CdZnS2 (space group P3m1) by WC -> theoretical band-gap energy 1.23 eV
CoNiAl2 (space group P4/mmm) by r²SCAN -> DOS within ~0.2 eV of EF 0.250 states/eV per atom, mean carrier speed at the Fermi energy 8.029 10⁵ m/s, spin polarisation of the electronic states near the Fermi level 32.22 %, largest on-site spin moment 0.992 μB